## subsurface B interstitial in Si-terminated RhSi(011) with the MnP structure, cell axes with b < a < c, 1.3 B/nm², most stable site 2.15–4.3 Å below the surface
rev-vdW-DF2 results
vibrational frequency of B in the fixed host (lowest of three modes): 328 cm⁻¹
vibrational frequency of B in the fixed host (middle of three modes): 499 cm⁻¹
vibrational frequency of B in the fixed host (highest of three modes): 530 cm⁻¹

## N2_ads → 2 N_ads on Ir(211) (NH precoverage = 9.1 nm⁻²), in-plane cell area 1.09 nm²
harmonic transition-state theory on r²SCAN+rVV10//rev-vdW-DF2 results
remark: the same calculation in rev-vdW-DF2 missed its lab check on clean surfaces' barriers; the barrier may be too high, as the path starts above the reactants' lowest state
log10 of the backward rate constant in s⁻¹ (300 °C, per site at unit coverages): 4.5
log10 of the reaction probability per collision from the gas (300 °C, if the layer doesn't block it): -22.1

## reaction TiF4* + H* → TiF3* + HF* on Al-terminated γ-TiAl(110) precovered with 8.8 H per nm², in-plane cell area 1.37 nm²
RPBE//rev-vdW-DF2 results
remark: a lower path, on which other bonds change too, may exist; only an estimate, as no saddle converged
activation barrier from the separately adsorbed reactants: 2.41 eV
energy of the transition state less that on the clean surface, both relative to the gas: -0.16 eV

## gas-phase oxidative addition Rh(acac)(cod) + CH4 → RhH(acac)(CH3)(cod), acac: acetylacetonate, cod: 1,5-cyclooctadiene
transition-state theory with Eckart tunneling on PBE0-D3(BJ)//ωB97X-D3(BJ) results
remark: the same calculation in ωB97M-V missed its lab check on rates; may be far slower at low pressure
log10 of the rate constant in cm³ molecule⁻¹ s⁻¹ (100 °C, high-pressure limit): -35.0
log10 of the rate constant in cm³ molecule⁻¹ s⁻¹ (200 °C, high-pressure limit): -30.3
log10 of the rate constant in cm³ molecule⁻¹ s⁻¹ (300 °C, high-pressure limit): -27.2
log10 of the rate constant in cm³ molecule⁻¹ s⁻¹ (400 °C, high-pressure limit): -25.0

## OsAl (space group Pm-3m), free-standing 0.85 nm thick (110) film, 4 atomic layers, 300 K, current along [1-10]
PBEsol on rescaled r²SCAN geometries results
remark: not checked against measurements
ballistic conductance per width: 10.8 G₀/nm
ballistic conductance per cross-sectional area: 0.990 ×10¹⁵ S/m²
ratio to the bulk's ballistic conductance per area: 0.722
ratio to the bulk's conductivity (at the same constant relaxation time): 0.533

## platinum cobaltate (space group R-3m), delafossite structure, uniaxial tension along [10-10], all other stress components relaxed
r2SCAN results
lowest phonon frequency (over a small supercell's wavevectors without the translations, negative if imaginary, at 17.5% tensile strain): 0.29 THz

## diffusion of the pair of substitutional Cl and a vacancy on Al sites along the (211) twin boundary in θ-CuAl2
r2SCAN results
remark: not checked against measurements
segregation energy from the same defect in bulk CuAl2 (negative if bound): -0.52 eV

## the reactant complex of the gas-phase ligand exchange Sc(Me-amd)Cp2 + BH3 → ScHCp2 + BH2N(C(CH3)(NCH3))(CH3), singlet; Me-amd: N,N'-dimethylacetamidinate
ωB97X-D3(BJ) results
entropy at 298 K and 1 bar relative to the separated reactants: -190.7 J/(mol K)
total Hirshfeld charge on the first reactant's atoms: 0.40 e

## low-density amorphous InGaZnO4 (5.24 g/cm³), O atom (of those within 4 Å) whose 1s level changes most at an O vacancy (charge +2)
r2SCAN results
remark: such values missed their lab check; a learned potential made the glass; some sites aren't minima in HSE06; most sites include a lasting rearrangement of the glass
size of the quadrupole coupling C_Q of ¹⁷O (mean over the 4 sites where it's bonded to 2 In and 1 Zn): 4.71 MHz

## transition state for gas-phase ligand exchange between BHBr2 and SiH4 to give BH2Br and SiH3Br, singlet-state reaction
ωB97X-D3(BJ) results
B-Br distance (breaking bond): 2.10 Å
B-Br Mayer bond order (breaking bond): 0.82
Si-H distance (breaking bond): 1.84 Å
Si-H Mayer bond order (breaking bond): 0.30
B-H distance (forming bond): 1.24 Å
B-H Mayer bond order (forming bond): 0.65

## 4H-carborundum (space group P6_3mc), Ti on the Si site adjacent to a missing Si atom, first defect on the hexagonal (h) and second on the cubic (k) Si site, net magnetic moment 3 μB when the charge is -1 and 2 μB when it is -2
DD-r²SCAN + one-dimensional multiphonon theory with HSE06 coupling results
remark: the same atoms are lower as another defect; the spin is unsure; the carrier moves to other atoms on the way, and a lower barrier may exist; from an extrapolated curve; other routes probably dominate; such values missed their lab check badly, and real capture can be far faster
direct multiphonon capture cross-section at 300 K (electron capture at charge -1): 5.2e-23 cm²

## β-gallia, S on the O site, 3-fold Ga-coordinated O site, mean distance 1.91 Å, total magnetic moment 1 μB for q = +3 and 0 μB for q = +2
HISS results
remark: one charge is never the lowest (negative U); such values missed their lab check
vertical emission energy if radiative (electron capture at charge +3): 2.98 eV

## intermediate in the gas-phase exchange of ligands between WOF4 and BCl3 to give WOClF3 and BCl2F, on the singlet surface, new bonds made with the old ones still present
ωB97X-D3(BJ) results
entropy at 298 K and 1 bar relative to the separated reactants: -162.9 J/(mol K)
total Hirshfeld charge on the first reactant's atoms: 0.13 e

## amorphous indium gallium zinc oxide with an atomic ratio of In:Ga:Zn = 2:3:1, O atom (bonded to 1 In, 2 Ga and 1 Zn at 1.95 to 2.21 Å), undefected host, quenched structure no. 8
HSE06 on r²SCAN geometries results
remark: such values missed their lab check; a learned potential made the glass
quadrupole coupling C_Q of ¹⁷O: -3.07 MHz

## molybdenum mononitride (space group Pnma), Zn diffusion via vacancies, on the Mo site, paired with a V_Mo, axes b < c < a
PBEsol on r²SCAN geometries results
remark: the same calculation in r2SCAN missed its lab check; the perfect host can distort, which makes this less sure; a structure wasn't relaxed in its final electronic state
activation energy of diffusion at a fixed vacancy concentration: 3.09 eV

## reaction IrCl(CO)3* → IrCl(CO)2* + CO* on Si-terminated IrSi(011) (axes b < a < c) precovered with 19.1 Ir per nm², in-plane cell area 1.57 nm²
RPBE//rev-vdW-DF2 results
energy of the transition state relative to the gas-phase reactant: -1.92 eV

## Langmuir–Hinshelwood step H2* + Cl* → HCl* + H* on Cl-precovered (7.8 Cl per nm²) Al/Ir-terminated IrAl(110), in-plane cell area 1.02 nm²
harmonic transition-state theory on RPBE//rev-vdW-DF2 results
remark: the layer rearranges into a higher form than its reference, and a lower one may exist
log10 of the forward rate constant in s⁻¹ (200 °C, per site at unit coverages): -3.5
log10 of the forward rate constant in s⁻¹ (300 °C, per site at unit coverages): -1.4
log10 of the forward rate constant in s⁻¹ (400 °C, per site at unit coverages): 0.1
log10 of the backward rate constant in s⁻¹ (300 °C, per site at unit coverages): -7.6

## bare InAs (110) substrate, C atom (in C2H6Al; bonded to 3 H and Al; C-Al 1.95 Å) of the adsorbed product of the step AlMe3 → AlMe2* + Me*, adsorbate coverage of 0.64 per nm²
r²SCAN ΔSCF on r²SCAN+rVV10 geometries results
remark: not checked against measurements; the product may have lower forms
core-level C 1s binding-energy shift (relative to C bonded to 3 H and Al in gaseous AlMe3): -1.28 eV
initial-state part of the C 1s shift (relative to C bonded to 3 H and Al in gaseous AlMe3): 0.38 eV
final-state (screening) part of the C 1s shift (relative to C bonded to 3 H and Al in gaseous AlMe3): -1.66 eV

## disilicon dinitride oxide (space group Cmc2_1), Al on the Si site adjacent to an O-on-N antisite defect, charge -1, spin 1/2, about C1 symmetry, nucleus: O with 2 Si at 1.62 to 1.63 Å, 3.54 Å from the atom with the most spin
r²SCAN on HSE06 geometries results
remark: this charge is never the stable one
quadrupole coupling eQVzz/h of ¹⁷O: -5.21 MHz
net spin on the atom (in its Voronoi cell): 0.037 electrons

## amorphous Ga-Zn oxide (Ga:Zn = 2:1), Ga atom (neighbours O at 1.87, 1.91, 1.98 and 2.00 Å; H at 1.68 Å; nearest metal Ga at 2.88 Å; 1.68 Å from the defect) at an O vacancy holding one H (charge +1; as H on metal; the missing O was bonded to 2 Ga and 1 Zn; nearest metals Ga at 1.7 Å, Zn at 1.8 Å, Ga at 3.0 Å, Zn at 3.3 Å and Ga at 3.5 Å)
HSE06 on r²SCAN geometries results
remark: such values missed their lab check; a learned potential made the glass
quadrupole coupling C_Q of ⁷¹Ga: -8.5 MHz
field-gradient asymmetry η: 0.72

## Ru (space group P63/mmc), Cu-B pair (Cu on Ru's site and interstitial B), 96-site supercell, 1.94 Å apart, sharing 2 host neighbours, B beside 5 Ru
RPBE on rescaled r²SCAN geometries results
remark: not checked against measurements
binding energy (positive if they attract): 0.177 eV

## wurtzite AlN (space group P63mc), Hf on Al's site next to Sc on Al's site, charge 0, spin 1/2, about C1 symmetry, nucleus: Sc with 4 N at 2.05 to 2.11 Å, part of the defect and with the most spin
PBEsol on HSE06 geometries results
remark: not checked against measurements
quadrupole coupling eQVzz/h of ⁴⁵Sc: 15.1 MHz

## CH3NCHC(CH2)OH adsorbate on a Ni/Si-terminated NiSi(010) slab (bulk axes b < a < c)
rev-vdW-DF2 results
shortest bond from adsorbate C to surface Si: 2.00 Å
shortest bond from adsorbate N to surface Si: 1.82 Å
longest C-C bond length within the adsorbate: 1.48 Å
C-O bond length within the adsorbate: 1.31 Å
longest C-N bond length within the adsorbate: 1.47 Å

## a-HfO2 between two TiN(001) contacts, Hf atom (bonded to 6 O at 2.01 to 2.78 Å, 1 F at 2.14 Å and 1 N at 2.73 Å; bonded to the added F; 2.8 Å into the amorphous HfO2 from the electrode's outer plane) at F on O's site (2.0 Å into the amorphous HfO2 from the electrode's outer plane) in a stack
r2SCAN results
remark: one small model of the interface; the stack has a lower, rebuilt form
Bader charge of Hf (ground state): 2.72 e
gain of electrons on the atom with a core hole (in the bands within about 1 eV of the Fermi level): 0.55

## amorphous In-Ga oxide (In:Ga = 1:2), O atom (bonded to 1 In and 2 Ga; 3.03 Å from the defect) at interstitial H (charge -1; as H on metal; nearest metals Ga at 1.8 Å, In at 2.0 Å, In at 2.7 Å, Ga at 3.2 Å and In at 3.4 Å)
LAK on r²SCAN geometries results
remark: such values missed their lab check; a learned potential made the glass; usually not the lowest form at this charge
quadrupole coupling C_Q of ¹⁷O: 4.39 MHz

## TiB2 (space group P6/mmm), Zn migration by the interstitial mechanism
r2SCAN results
remark: not checked against measurements
migration barrier (within the (001) plane): 1.88 eV
migration barrier (in all three dimensions): 2.43 eV
energy of the true interstitial above the lowest form, where it takes a host atom's site: 1.71 eV
migration barrier as a true interstitial, never resting on a host atom's site: 0.16 eV

## amorphous indium gallium zinc oxide with an atomic ratio of In:Ga:Zn = 4:1:1, Zn atom (bonded to 5 O; 2.89 Å from the defect) at interstitial H (charge -1; as a hydroxyl; nearest metals Zn at 2.3 Å, In at 2.6 Å, In at 2.6 Å, Zn at 2.9 Å and In at 3.0 Å)
r2SCAN results
remark: such values missed their lab check; a learned potential made the glass; it may ionize in a larger cell; metals trap two of the electrons, and in HSE06 such forms are almost never as stable as charge +1
quadrupole coupling C_Q of ⁶⁷Zn: 11.8 MHz
field-gradient asymmetry η: 0.77

## β-Si3N4 (space group P63/m), Ag on Si's site, charge -2, spin 1/2, about Cs symmetry, nucleus: N with 3 Si at 1.72 to 1.75 Å, 4.58 Å from the atom with the most spin
r²SCAN on HSE06 geometries results
quadrupole coupling eQVzz/h of ¹⁴N: -2.14 MHz
net spin on the atom (in its Voronoi cell): 0.033 electrons

## (001)-oriented ferroelectric PbZr0.5Ti0.5O3 film (P4mm) sandwiched between short-circuited rhodium-terminated RhAl(001) electrodes, 17 cation planes thick, ending in PbO, ordered alloy, CsCl-type RhAl strained to fit the film, abrupt single-domain model
RPBE on r²SCAN+rVV10 geometries results
remark: not checked against measurements; the electrode is strained by up to 5.2%
out-of-plane electric field in the film (negative if it opposes the polarization): -1.4 MV/cm

## amorphous indium gallium zinc oxide with an atomic ratio of In:Ga:Zn = 1:3:2, O atom (bonded to 1 In, 1 Ga and 2 Zn; 2.92 Å from the defect) at interstitial H (charge -1; as a hydroxyl; nearest metals Ga at 2.4 Å, Zn at 2.4 Å, In at 2.7 Å, Ga at 3.0 Å and Ga at 3.0 Å)
r2SCAN results
remark: such values missed their lab check; a learned potential made the glass; metals trap two of the electrons, and in HSE06 such forms are almost never as stable as charge +1
quadrupole coupling C_Q of ¹⁷O: -2.43 MHz
field-gradient asymmetry η: 0.79

## gas-phase dissociation Ge(OH)(iPr-amd) → Ge(iPr-amd) + OH, iPr-amd: N,N'-diisopropylacetamidinato
PBE0-D3(BJ)//ωB97X-D3(BJ) results
remark: not checked against measurements
bond dissociation energy at 0 K: 3.97 eV

## hydroxylated α-Al2O3(0001) surface with 15.3 bridging OH groups per nm², band of the symmetric Hf-O stretch of O bonded to two Al and Hf (mixed with the Al-O stretch of O bonded to two Al and Hf; skeletal bend at Al bonded to six O; one mode per cell) at the reacting site after the step O-H* + O-Hf(OH)3* → (O)2Hf(OH)2* + H2O (earlier: HfCl4 binds at O-H and loses Cl as HCl, then H2O replaces the grafted group's Cl with OH, releasing HCl (three times)), in-plane cell area of 1.4 nm²
PBEsol results
remark: not checked against measurements; the product may have lower forms; rough, from few k-points
infrared intensity (per cell, summed over both in-plane directions): 180 km/mol